| Compound | Symmetry | Theory | Remark | Net moment [μB per atom] |
|---|---|---|---|---|
| BiZr2O2 | I4/mmm, No. 139 | r2SCAN+rVV10 | - | 0.00 |
| Pt5Ge2 | P63cm, No. 185 | r2SCAN meta-GGA | - | 0.00 |
| TaNb2VSe8 | R3m, No. 160 | r2SCAN+rVV10 | the magnetic order is undecided | 0.30 |
| Hf2O | Pnnm, No. 58 | r2SCAN meta-GGA | - | 0.00 |
| La2Rh2Au | Cmmm | r2SCAN meta-GGA | - | 0.00 |
| ZnMnGeO4 | P4322, No. 95 | r2SCAN+U+rVV10 | - | 0.00 |
| ZnAl2O4 spinel | Fd-3m | HSE06 hybrid DFT | - | 0.00 |
| MgGa2SnN4 | I-42m, No. 121 | r2SCAN+rVV10 | - | 0.00 |